Computed values

Formula & Symmetry & Case & Functional & Remark & Result \\
\hline
wurtzite ZnO & - & v(Zn)-F(O) pair, charge 0, spin 1/2, about C1 symmetry, nucleus: O with 4 Zn at 1.95 to 1.99 Å, 3.01 Å from the atom with the most spin & hybrid DFT (HSE06) & - & p contribution to the site's PAW-sphere spin magnetisation 0.030 electrons \\
calcium-doped HfO2 in the polar Pca2_1 phase, Ca on 3.12% of cation sites with compensating V_O on 1.56% of O sites & - & uniform switching with polar-spacer interchange, (001) film, ε_biax = 0%, one quasirandom Hf31CaO63 cell & r2SCAN+rVV10 & not checked against measurements; the band's highest image may be no saddle & ΔEsw (switching barrier) 71.9 meV per formula unit \\
bare Ta(110) & - & C atom (in C8H10O2Ru; bonded to O and Ru, and to 3 Ta of the surface; one of 2 alike) of the adsorbed product of the step Ru(dmbd)(CO)3 → Ru(dmbd)(CO)2* + CO* (dmbd = 2,3-dimethylbutadiene), coverage 0.81 per nm² & r2SCAN ΔSCF on r2SCAN+rVV10 geometries & not checked against measurements; the product may have lower forms & C 1s XPS chemical shift vs. C bonded to O and Ru in the free Ru(dmbd)(CO)3 molecule, corrected by adding the bare surface's work function -3.77 eV; initial-state part of the C 1s shift (relative to C bonded to O and Ru in gaseous Ru(dmbd)(CO)3, after adding the adsorbate-free surface's work function) -0.22 eV; final-state (screening) part of the C 1s shift (relative to C bonded to O and Ru in gaseous Ru(dmbd)(CO)3, after adding the adsorbate-free surface's work function) -3.55 eV \\
gas-phase dissociation HfCl3(OtBu) → HfCl2(OtBu) + Cl & - & - & ωB97M-V//ωB97X-D3(BJ) & not checked against measurements & energy required to break the bond at T = 0 K 5.33 eV \\
a-InZnO (In:Zn = 1:3) & - & In atom (neighbours O at 2.09, 2.10, 2.16, 2.17 and 2.18 Å; H at 2.03 Å; nearest metal Zn at 2.99 Å; 2.03 Å from the defect) at an O vacancy holding two H (charge +1; as two H on metals; the missing O was bonded to 2 In and 2 Zn; nearest metals Zn at 1.8 Å, Zn at 2.4 Å, In at 2.5 Å, In at 2.6 Å and Zn at 2.7 Å) & DFT (r2SCAN) & a learned potential made the glass; the structure isn't a minimum in HSE06; this method's Ga and In couplings were 30 to 70% too small in two measured radicals; the isotropic part lacks core polarization; this form is never the stable one in HSE06 & A_iso(¹¹⁵In) -91.0 MHz; smallest-magnitude principal value of the ¹¹⁵In hyperfine tensor -53.0 MHz; principal ¹¹⁵In hyperfine coupling constant of intermediate magnitude -108 MHz; largest-magnitude principal value of the ¹¹⁵In hyperfine tensor -111 MHz \\
bare Mo(110) & - & reaction [C5H7O2]* + Mo(NtBu)2(NMe2)2 → NMe2* + [C5H7O2]Mo(NtBu)2(NMe2)* (Mo(NtBu)2(NMe2)2 = bis(tert-butylimido)bis(dimethylamido)molybdenum) at a full inhibitor layer of acetylacetone (enol) (bound by Hacac → C5H7O2* + ½ H2; 3.3 per nm²), less one molecule per cell,, 1.54 nm² cell & optB88-vdW//r2SCAN+rVV10 & not checked against measurements & reaction energy from the separated reactants to the adsorbed products 0.21 eV \\
NH2/H-terminated AlN(10-10) (one NH2 on each surface Al, one H on each surface N) & - & band of the symmetric N-H stretch of weakly hydrogen-bonded NH2 bonded to Al (6 modes per cell), computational cell 0.9 nm² in area & rev-vdW-DF2 & not checked against measurements & infrared intensity per cell for polarization perpendicular to the surface 1.1 km/mol \\
RuO(OH)* dissociation to RuO* + OH* over the Ru/Si-terminated CsCl-type RuSi(110) slab & - & - & rev-vdW-DF2 & this method puts whole depositions too far uphill & reaction energy relative to isolated adsorbed species, without coadsorbate interactions 0.31 eV \\
atomic F adsorbed on hydroxylated MgO(111), with 13.1 bridging OH per nm² & - & coverage 1.09 per nm², reacted: on 3 Mg, HO came loose from the slab, and in the surface 3 Mg-O bonds opened & HSE06-D3//r2SCAN+rVV10 & not checked against measurements; other products may be lower & reactive adsorption energy relative to the gas-phase molecule (negative = exothermic) -2.17 eV \\
AuCu3-type MgPd3 & - & relaxed using the r2SCAN functional & r2SCAN + Boltzmann transport with a constant relaxation time & this method missed its lab check on Hall coefficients for a constant mean free path & weak-field ordinary Hall coefficient at 295 K -1.66 ×10⁻¹⁰ m³/C \\
α-GaN & - & v(N)-v(Ga) pair, spin state with total moment 1 μB for defect charge +1 and 0 μB for defect charge 0 & HISS & such values missed their lab check & vertical optical emission energy, conduction band to defect, charge +1 before capture 1.64 eV; Franck-Condon photoionization energy for electron release from charge 0 3.10 eV; vertical optical emission energy, defect to valence band, charge 0 before capture 0.96 eV; vertical excitation energy from the VBM to the defect level, initial charge state +1 2.42 eV \\
single Al atom on Se-deficient freestanding monolayer InSe, one Se atom removed from the top surface & - & adatom arriving from the upper side, at its relaxed position, 63-atom periodic layer & r2SCAN+rVV10 & - & highest occupied eigenvalue aligned to the electrostatic vacuum potential on the atom's side -4.88 eV; ε_LUMO relative to E_vac on the atom's side -4.42 eV \\
gas-phase reaction Si(NMe2)3(OtBu) → Si(NMe2)3(OH) + Me2C=CH2 & - & - & ωB97M(2)//PBE0-D3(BJ) & not checked against measurements & heat of reaction at 298 K (ΔH, negative if exothermic) 63.6 kJ mol⁻¹ \\
the reaction Ta(CH3)Cl* → Ta(CH3)* + Cl* on Si-terminated TaSi2(10-12) & - & - & r2SCAN+rVV10//rev-vdW-DF2 & the same calculation in rev-vdW-DF2 missed its lab check & activation energy from the adsorbed reactant 0.84 eV \\
InN & P63mc, #186 & 90° Shockley partial dislocation on the basal plane, b = 1/3⟨1-100⟩, ξ ∥ ⟨11-20⟩, gliding on (0001), best core geometry from the search, dipole configuration under periodic boundary conditions, core spacing 12 Å & DFT (r2SCAN) & not checked against measurements; the cell has little or no gap, so it may not be converged & most acute bond angle at the indium core 69 degrees; maximum bond angle at the In core 147 degrees \\
2H-MoS2 & - & Al(i) & r2SCAN+rVV10 & - & shortest Al–S bond length, q = +1 2.41 Å \\
anatase TiO2 co-doped with 1 La substituting for Ti and 1 interstitial H per 8 formula units & - & lowest in energy of the arrangements tried, cell shape and volume relaxed, space group P1, parent anatase cell axes with a ≤ b & DFT (LDA) & not checked against measurements & unit cell parameter a 3.700 Å; b 3.708 Å; lattice constant c 10.385 Å; V_cell/Z 35.61 Å^3; maximum deviation from 90° of the angles between lattice vectors 1.9 degrees \\
amorphous In-Ga-Zn oxide (In:Ga:Zn = 2:3:1) & - & O atom (bonded to 2 In, 1 Ga and 1 Zn; 3.94 Å from the defect) at an O vacancy (charge 0; the missing O was bonded to 1 In and 2 Ga; nearest metals Ga at 1.4 Å, Ga at 1.7 Å, In at 2.3 Å, Ga at 3.5 Å and Zn at 3.6 Å) & LAK on r2SCAN geometries & such values missed their lab check; a learned potential made the glass; the sign means little, as η is near 1 & ¹⁷O quadrupolar coupling constant C_Q -2.21 MHz \\
isolated Cu adatom on an unsupported 1T-PtSe2 monolayer & - & - & hybrid DFT (HSE06) & such sites, shapes and spins missed their lab check & vertical height of Cu above the outermost atomic layer of the monolayer, charge state 0 0.95 Å; q_Bader(Cu), charge state 0 0.42 e; total spin moment, charge state -1 0.0 Bohr magnetons; nearest-neighbor Cu–Se distance in charge state -1 2.31 Å; vertical height of Cu above the outermost atomic layer of the monolayer, charge state -1 0.38 Å; q_Bader(Cu), charge state -1 0.37 e \\
W(110) (clean surface) & - & reaction Ru(tmm)(CO)3 → C7H5O3Ru* + H* (by C-H scission; Ru(tmm)(CO)3 = tricarbonyl(trimethylenemethane)ruthenium), 1.13 nm² of surface per supercell & optB88-vdW//r2SCAN+rVV10 & r2SCAN+rVV10 missed its lab check on barriers & apparent activation energy relative to the separated reactants -4.58 eV \\
one Cl atom replacing one O atom in amorphous In-Ga-Zn oxide (In:Ga:Zn atomic ratio 1:4:1) & - & where the host O had bonds of 1.82 Å to Ga, 1.96 Å to Zn and 2.08 Å to In & HSE06 (relaxed in HSE06) & a learned potential made the glass; not checked against measurements; one site in one model & reaction energy for filling the oxygen vacancy with ½Cl2 (charge state 0 → +1, Fermi level at the CBM, negative if favorable) -1.11 eV; reaction energy for filling the oxygen vacancy with ½Cl2 (charge state +2 → +1, Fermi level at the CBM, negative if favorable) -2.87 eV \\
CuAu3 & Pm-3m, #221 & (111) single crystal, transport along [10-1], fully diffuse surface scattering (p = 0) & r2SCAN + a Boltzmann size-effect model & not checked against measurements; its bulk resistivity comes from a calculation that missed its lab check & electrical resistivity as a 5 nm thin film at 295 K 13.9 μΩ-cm; electrical resistivity as a 10 nm thin film at 295 K 9.67 μΩ-cm; electrical resistivity as a 20 nm thin film at 295 K 7.40 μΩ-cm \\
Cu(111) (clean surface) & - & reaction [C2H3O2]* + Ta(NMe2)5 → NMe2* + [C2H3O2]Ta(NMe2)4* (Ta(NMe2)5 = pentakis(dimethylamido)tantalum) at a full inhibitor layer of acetic acid (bound by AcOH → C2H3O2* + ½ H2; 6.7 per nm²), less one molecule per cell,, 1.48 nm² surface unit cell, gas-phase pressure of 10 Pa & transition-state theory on rev-vdW-DF2//r2SCAN+rVV10 & not checked against measurements; a product has no bond to the surface, and might desorb; a surface atom is drawn up, over an unknown barrier; from a constrained structure, not a true saddle; the constraint may raise the top; the product can fall back, so it assumes a further step that takes 1 s; with estimated vibrations & log10(r_net / s⁻¹) per site at 150 °C, competing reactions neglected -14.9; log10(r_net / s⁻¹) per site at 250 °C, competing reactions neglected -12.4; log10(r_net / s⁻¹) per site at 350 °C, competing reactions neglected -10.7 \\
the Mo-terminated A15 Mo3Al(001) / 7 atomic planes of Ta-terminated rock-salt TaN(111) / Mo-terminated A15 Mo3Al(001) junction & - & listed from the bottom up, matched at 5:15:5 surface cells, strained by up to 2.1%, each crystal's close-packed rows turned from the last one's by 13° then 13° & DFT (r2SCAN) & an idealized interface; a lower structure may exist & area-normalized net Bader charge of the bottom Mo3Al slab -2.1 e/nm²; Q_Bader/A of the TaN 4.2 e/nm²; Q_Bader/A of the upper Mo3Al -2.1 e/nm² \\
6L-MoSe2 in the AbA–BcB–CaC–AbA–BcB–CaC stacking configuration & - & sites labeled bottom to top, uppercase for anions and lowercase for cations & r2SCAN+rVV10 & not checked against measurements & proportion of the valence-band-edge state localised in layer 6 from the bottom 17 %; CBM energy at 0.56 of the distance from Γ to K, referenced to the top-surface vacuum level -4.299 eV; fraction of the CBM probability density in layer 1 from the bottom 24 %; fraction of the CBM probability density in layer 2 from the bottom 39 %; fraction of the CBM probability density in layer 3 from the bottom 25 %; fraction of the CBM probability density in layer 4 from the bottom 9 % \\
SiCl4 adsorbed on bare zinc-blende ZnS(110) & - & coverage 0.82 per nm², reacted: split into SiCl3 (on S and Zn) and Cl (on Zn), 1 Si-Cl bond opened & RPBE-D3//r2SCAN+rVV10 & the same calculation in r2SCAN+rVV10 missed its lab check; other products may be lower & reactive adsorption energy relative to the gas-phase molecule (negative = exothermic) -0.44 eV \\
a-InZnO (In:Zn = 1:1) & - & Zn atom (bonded to 4 O at 1.92 to 2.12 Å), defect-free, melt-quenched sample 4 & r2SCAN with semicore states & such values missed their lab check; a learned potential made the glass & ⁶⁷Zn NMR quadrupolar coupling parameter C_Q 23.8 MHz \\
amorphous In-Ga-Zn oxide (In:Ga:Zn = 2:1:1) & - & In atom (bonded to 6 O; 3.06 Å from the defect) at interstitial H (charge +1; as a hydroxyl; nearest metals Zn at 2.4 Å, Ga at 2.5 Å, In at 2.6 Å, In at 2.7 Å and In at 2.7 Å) & DFT (r2SCAN) & such values missed their lab check, which had only other elements; a learned potential made the glass; the sign means little, as η is near 1 & QCC C_Q for In-115 178 MHz; η (EFG) 0.91 \\
a-In–Ga–Zn–O with cation ratio In:Ga:Zn = 1:3:6 & - & O atom (bonded to 1 In, 1 Ga and 2 Zn; 2.77 Å from the defect) at interstitial H (charge +1; as a hydroxyl; nearest metals Zn at 2.5 Å, In at 2.5 Å, Zn at 2.8 Å, In at 2.8 Å and Zn at 2.8 Å) & LAK on r2SCAN geometries & such values missed their lab check; a learned potential made the glass & ¹⁷O quadrupolar coupling constant C_Q 2.82 MHz \\
a-In–Ga–Zn–O with cation ratio In:Ga:Zn = 1:1:2 & - & O atom (bonded to 1 In, 1 Ga and 2 Zn; 2.76 Å from the defect) at interstitial H (charge +1; as a hydroxyl; nearest metals Ga at 2.3 Å, Zn at 2.4 Å, Zn at 2.5 Å, Zn at 2.6 Å and In at 3.1 Å) & HSE06 on r2SCAN geometries & such values missed their lab check; a learned potential made the glass & ¹⁷O quadrupolar coupling constant C_Q 2.51 MHz \\
gas-phase reaction YCl2(NHMe) → YCl2 + NHMe & - & - & a collision-limit estimate on ωB97M-V//PBE0-D3(BJ) & not checked against measurements & upper limit of log10 k∞ (k∞ in s⁻¹) at 200 °C -24.8; upper limit of log10 k∞ (k∞ in s⁻¹) at 300 °C -17.2; upper limit of log10 k∞ (k∞ in s⁻¹) at 400 °C -11.9 \\
CH2 on clean Ru(0001) & - & 0.99 intact molecules per nm² & vdW-DF2 & - & shortest adsorbate–surface C–Ru distance 2.12 Å \\